DFT results

Crystal  System  Functional  Remark  Huang-Rhys parameter for charge state +1, from the relaxed geometry of charge state +2
beta-gallium(III) oxide  complex formed by S substituting for O and an O vacancy defect, on the O site with 3 Ga neighbours at a mean 1.91 Å and the O site with 3 Ga neighbours at a mean 1.91 Å, net spin 0 μB at charge +2 and 1 μB at charge +1, in a metastable form at charge +2  HISS  one charge is never the lowest (negative U); one vibration describes it poorly; from an extrapolated curve; such values missed their lab check  67